Calculated properties

formula	symmetry	method	bulk modulus [GPa]	experiment
IrAs3	Im-3	HSE06	152	bulk modulus 150 GPa (skutterudite)
layered perovskite Sr2RuO4	I4/mmm	HSE06+D3	156	-